Computed values

* gaseous AcOMe⁻, doublet, in loosely held pieces, anion of: methyl acetate: ωB97X-D3(BJ) (remark: the ion is at best metastable) minimum Hirshfeld charge on a single O atom -0.45 e, maximum O partial atomic charge (Hirshfeld) -0.43 e, Hirshfeld spin population on each O atom 0.00
* gaseous (SiH2O)3⁺, doublet, cation of: cyclotrisiloxane: ωB97X-D3(BJ) minimum Hirshfeld charge on a single O atom -0.34 e, maximum O partial atomic charge (Hirshfeld) -0.30 e, least positive SiH2 fragment charge (Hirshfeld) 0.51 e, highest Hirshfeld charge on any SiH2 group 0.91 e, minimum Hirshfeld spin population on any O atom 0.00, most positive spin population of an individual oxygen atom from Hirshfeld analysis 0.07
* gaseous (SiMe2OMe)2O⁻, doublet, in loosely held pieces, anion of: 1,3-dimethoxytetramethyldisiloxane: ωB97X-D3(BJ) (remark: the ion is at best metastable) minimum Hirshfeld charge on a single O atom -0.55 e, maximum O partial atomic charge (Hirshfeld) -0.30 e, minimum Hirshfeld charge on a single Si atom 0.39 e, maximum Si partial atomic charge (Hirshfeld) 0.48 e, Hirshfeld spin population on each O atom 0.00, Hirshfeld spin population on each Si atom 0.00
* gaseous NO3, name: the neutral radical of the nitrato ligand: ωB97X-D3(BJ) minimum Hirshfeld charge on a single O atom -0.13 e, maximum O partial atomic charge (Hirshfeld) -0.07 e, q_Hirshfeld(N) 0.28 e, minimum Hirshfeld spin population on any O atom 0.05, most positive spin population of an individual oxygen atom from Hirshfeld analysis 0.47, Hirshfeld spin population on the N atom 0.01